{"formula": "wurtzite AlN with B on 12.5% of the cation sites and La on 12.5% of the cation sites", "case": "stress-free, one quasi-random Al36B6La6N48 cell", "xc": "DFT-PBEsol", "remark": "the same calculation in r2SCAN+rVV10 missed its lab check", "electronic dielectric constant in the basal plane": 5.54, "εzz^∞ (z ∥ c)": 5.66}
{"formula": "a free-standing (011) film of 8 cation layers cut from monoclinic (P21/c) Hf0.5Zr0.5O2", "case": "Hf and Zr in alternate planes, with 1 H2O taken up on each face per 38 Å² cell", "xc": "r²SCAN on r²SCAN+rVV10 geometries", "remark": "not checked against measurements; sensitive to the arrangement of H", "absolute difference in E_vac between the top and bottom surfaces [eV]": 0.01}
{"formula": "zinc-blende BP", "case": "H_P center", "xc": "G0W0@r²SCAN + r²SCAN relaxation energies", "remark": "not converged with the cell's size; not checked against measurements", "ε(1+/0) − Ev [eV]": 0.69, "ε(0/1-) − Ev [eV]": 1.78}
{"formula": "pristine W(110) compared with an amorphous Si3N4 surface carrying 4.3 NH2 and 4.3 NH groups per nm²", "case": "initial uptake of tetrakis(tert-butoxo)hafnium after the inhibitor bis(dimethylamino)dimethylsilane (100 Pa; a layer with a one-molecule gap in each cell wherever it stays), precursor supplied at 10 Pa", "xc": "transition-state theory on optB88-vdW//r²SCAN+rVV10 (no better than guessing on published processes)", "remark": "r2SCAN+rVV10 missed its lab check on sticking probabilities; first steps on ideal surfaces, not a film's selectivity; one patch of a glass that a learned potential made; the slab has a lower form; this approach missed its lab check on selectivity; uptake on W(110) is rough", "log10 uptake rate on W(110) minus log10 uptake rate on Si3N4 at 150 °C": -7.0, "log10 uptake rate on W(110) minus log10 uptake rate on Si3N4 at 250 °C": -7.5, "log10 uptake rate on W(110) minus log10 uptake rate on Si3N4 at 350 °C": -6.6}
{"formula": "Co at the [1-10]-tilt Σ11 (113) symmetric grain boundary in fcc Rh", "case": "boundary loaded with 1.19 solute atoms per nm²", "xc": "RPBE", "remark": "the same calculation in r2SCAN missed its lab check", "lowest segregation energy E_seg,min with respect to the most stable solute site in bulk Rh (negative if bound) [eV]": -0.08}
{"formula": "C54-Si2Ti", "case": "Sc_Ti center", "xc": "RPBE", "remark": "not checked against measurements", "defect relaxation volume [Å³]": 6.9, "strain derivative of the formation energy under tensile biaxial strain in the (001) plane [meV/%]": -82, "strain coefficient of the formation energy for uniaxial stress along [100], tension positive [meV/%]": -37}
{"formula": "CH3C(CH2)CH2(ads) on Mo(110)", "xc": "rev-vdW-DF2", "Bader charge on the adsorbate (net) [e]": -0.91, "adsorption-induced work function change at a coverage of one adsorbate per 1.12 nm² [eV]": -0.59, "highest unscaled harmonic adsorbate frequency ω_max [cm-1]": 3003}
{"formula": "4H-CSi", "case": "Mn_i center", "xc": "DD-RSH-CAM", "remark": "a lower state may be missing; less sure for a partly filled d or f shell; this method missed its lab check", "ε(2+/0) − Ev [eV]": 2.44, "Ec − ε(2+/0) [eV]": 0.90}
{"formula": "V_O–N complex near the a-Al2O3/bixbyite In2O3(001) interface", "case": "7.3 Å past interface 1 into the bixbyite In2O3", "xc": "DFT-HSE06", "remark": "one site in one model", "net spin moment of the cell at charge +1 [μ_B]": 0.00, "distance from the N atom to its nearest bonded neighbor, O, in the +1 charge state [Å]": 1.55, "IAO partial charge on N (charge state +1) [e]": -0.58}
{"formula": "wurtzite AlN with Sc on 33.3% of the cation sites, with the dopants confined to every second basal plane", "case": "stress-free, Al32Sc16N48 cell", "xc": "DFT-r2SCAN", "lattice parameter a [Å]": 3.254, "lattice parameter c [Å]": 5.085}
{"formula": "monoclinic Ga2O3", "case": "N_O center, at the O site with 3 Ga neighbors (average distance 1.87 Å), spin moment 0 μB in the +1 charge state and 1 μB in the 0 charge state", "xc": "HISS", "ΔQ (+1/0) [amu^½ Å]": 4.39, "max. atomic displacement, +1/0 [Å]": 0.61}
{"formula": "NH2/NH-terminated a-Si3N4 with 5.2 HF/nm² adsorbed (rearranged structure)", "case": "1.16 nm² surface cell", "xc": "r²SCAN+rVV10", "remark": "a rebuilt layer, which a real surface needn't reach; one patch of a glass that a learned potential made", "Bader charge before modification (mean), lifted surface Si bonded to 1 added F [e]": 3.19, "mean Bader charge on the modified surface, lifted Si bonded to 1 added F [e]": 3.27, "d_avg of uncleaved silicon–nitrogen back bonds before the surface is modified (surface Si subsequently raised and coordinated by 1 added F) [Å]": 1.717, "avg. Si–N backbond length, post-modification (intact bonds only, raised surface Si with 1 added F attached) [Å]": 1.708}